Calculated properties

crystal	symmetry	case	functional	remark	result
Na–Sr pair (neutral atoms, isolated)	-	lowest electronic state found, classical scattering by the repulsive part of the potential, by centre-of-mass energy	scalar-relativistic PBE0	not checked against measurements	σMT(E = 100 eV) 3.48 Å²; σMT(E = 300 eV) 1.90 Å²; σMT(E = 1000 eV) 0.935 Å²; σMT(E = 3000 eV) 0.423 Å²
gaseous WMe6	-	name: hexamethyltungsten	ωB97M-V without VV10//ωB97X-D3(BJ)	not checked against measurements	mean electronic polarisability at zero frequency 19.8 Å3
H-terminated Si(001)-(2×1) except at the reaction site	-	reaction Si2H6(g) → Si2H5* + H* (dissociative adsorption) at the two atoms of one dimer (bare Si and bare Si), 2.36 nm² cell	r2SCAN+rVV10	-	difference in zero-point energy between the transition state and the adsorbed state -0.02 eV; difference in zero-point energy between the transition state and the separated reactants 0.02 eV; change in the pre-reaction adsorption energy on including ZPE 0.03 eV; ZPE contribution to the overall reaction energy, from the separated reactants to the product 0.05 eV
substitutional Ca on the Hf site with a paired O vacancy at the 180° domain boundary on the (010) plane in polar Pca2₁ Hf₀.₅Zr₀.₅O₂	-	with the tetragonal pattern reversed and the polar layers in register, which is locally Pbca, cations ordered in planes that alternate along c, charge 0, defect at (0, 0, 0) and (0.25, -0.25, 0.25) of the non-polar parent's cell, 3-fold O site, one defect per 53 Å² of wall, wall moving with oxygen crossing the cation plane	r2SCAN on r2SCAN+rVV10 geometries	not checked against measurements	ΔE‡ of the domain-wall step through the defect, easier direction 0.864 eV; energy barrier for the domain wall to step through the defect in the harder direction 0.978 eV; overall energy barrier for the domain wall to pass the defect, easier direction 0.888 eV; highest overall energy barrier for domain-wall motion past the defect in the harder direction 0.978 eV; domain-wall propagation barrier in the absence of the defect, at equal wall area 0.774 eV
amorphous In-Zn oxide (In:Zn = 1:1)	-	O atom (bonded to 2 In and 2 Zn; 3.37 Å from the defect) at interstitial H (charge +1; as a hydroxyl; nearest metals Zn at 2.5 Å, In at 2.6 Å, In at 2.6 Å, Zn at 2.6 Å and Zn at 2.9 Å)	LAK on r2SCAN geometries	such values missed their lab check; a learned potential made the glass; includes a lasting rearrangement of the glass	C_Q (e²qQ/h) of ¹⁷O 1.38 MHz
AlN	-	P in an interstitial position, in the lowest form on its migration path	PBEsol	not checked against measurements	lowest eigenvalue of the elastic dipole tensor in charge state -1, with the Fermi level at the VBM (positive for lattice expansion) 18.9 eV; middle principal elastic dipole moment at charge -1, Fermi level at VBM (sign convention: positive expands the crystal) 31.1 eV; largest elastic dipole eigenvalue at charge -1, Fermi energy at the valence-band maximum (positive if the lattice expands) 31.2 eV
amorphous SiO₂ with 4.1 OH per 100 Å² of surface	-	reaction O-H* + Ta(NMe2)5 → O-Ta(NMe2)4* + HNMe2 (Ta(NMe2)5 = pentakis(dimethylamido)tantalum) at a full inhibitor layer of (dimethylamino)trimethylsilane (bound by SiMe3(NMe2) + H* → SiC3H9* + C2H7N; 2.8 per nm²), 1.45 nm² cell	ωB97M-V//r2SCAN+rVV10	not checked against measurements; a higher saddle may lie on the way; one patch of a glass that a learned potential made; the slab has a lower form	transition-state level, with the zero of energy at the separated reactants 2.03 eV; activation barrier from the adsorbed state 2.79 eV; inhibitor-induced shift in transition-state energy (inhibited minus uninhibited surface, each at its best site) 3.18 eV
PMe3 adsorbed on hydroxylated α-Al2O3(0001), with 15.3 bridging OH per nm²	-	coverage 0.73 per nm², intact	ωB97M-V//r2SCAN+rVV10	not checked against measurements	E_ads (negative for stable adsorption) -0.61 eV
intermediate in the aqueous cleavage of the Hf-N bond of Hf(OH)3-NHHf(OH)3 (a cluster model of the oxidised surface of a nitride of Hf) by HF	-	3 further explicit waters, etchant at 1 mol/L, a path on which the metal first binds the new group; at this point: with the bond whole and a new group other than water on the metal	B3LYP-D4/C-PCM	-	distance between the central Hf and the leaving N 2.291 Å; Hf–F bond distance (new bond) 2.012 Å; bond angle between the newly attached and departing groups 158 °
gas-phase reaction Ir(acnac)3 → Ir(acnac)2 + acnac	-	acnac: 4-methylamino-3-penten-2-onato	PBE0-D3(BJ)	not checked against measurements	BDE_298 305.6 kJ mol⁻¹; reaction entropy at a temperature of 298 K and a pressure of 1 bar 239 J/(mol K)
gas-phase reaction e + SiF₃ → SiF₂ + F⁺ + 2e	-	-	PBE0-D3(BJ)//ωB97X-D3(BJ)	not checked against measurements	0 K thermochemical threshold energy 21.94 eV
Zr₃Cu₂Zn	Fd3̄m	r2SCAN structure	r2SCAN + SOC + Boltzmann transport with a constant mean free path	the same calculation in r2SCAN missed its lab check	normal Hall coefficient at 295 K (low field, negative for n-type conduction) -1.67 ×10⁻¹⁰ m³/C
R3m-phase InGaZnO₄ doped on the O site at S/(S + O) = 6.25 at.% (3.1×10²¹ S atoms/cm³)	-	crystal with Ga and Zn in separate layers, periodic array of neutral dopants, site beside 1 Ga and 3 Zn, at the undoped r2SCAN lattice, a competing form, moved to the site beside 1 Zn and 3 In, site symmetry 3m	r2SCAN	not checked against measurements	ΔE relative to the most stable form with 3m site symmetry 0.12 eV; avg. NN bond length at the S atom 2.358 Å; smallest interatomic separation between S and its nearest neighbors (NN) 2.153 Å; largest distance from S to a nearest neighbor 2.426 Å; displacement of the S atom from its ideal lattice site 0.23 Å
C11b-WSi₂ (433) twin	-	-	PBEsol + Landauer transport	the same calculation in r2SCAN missed its lab check on pure metals' clean boundaries; sensitive to the cell, as the crystal has few channels	area-normalized resistance 14.8 fΩ m²; 1 − T̄ (T̄ = mean electron transmission probability) 68.4 %; Landauer conductance divided by cross-sectional area 0.04628 ×10¹⁵ S/m²
Rh(111) whose terrace holds 1.0 F atoms per nm²	-	etch step *Rh + *F → RhF(g) (the Rh is an adatom, and takes F from the terrace), 0.99 nm² cell	rev-vdW-DF2//r2SCAN+rVV10	not checked against measurements; its electronic state is in doubt; r2SCAN+rVV10's magnetism here may be an artefact	reaction energy excluding product desorption -0.14 eV; reaction energy to the most stable adsorbed product state found -0.64 eV
aqueous-phase reaction of F⁻ with SiHF₂-SiH₃ (Si cluster model) that breaks the Si-Si bond	-	3 further explicit waters, etchant at 1 mol/L, associative path	LC-ωPBE-D3(BJ)/SMD//B3LYP-D4	this method missed its lab check; the change with temperature is unreliable	log10 of the Eyring rate constant per bond (s⁻¹) at 80 °C and 1 M etchant -0.1